compound	space group	theory	remark	formation energy [eV/atom]
ordered Bi₂S₁.₅Te₁.₅	C2/m	LDA	doubtful: it includes the strain energy of another functional's geometry	-0.3